Simulation summary

1. cubic YScPdCu (F-43m, cubic): r2SCAN elastic constant (C11) 138 GPa, elastic constant (C12) 73.0 GPa, elastic constant (C44) 24.5 GPa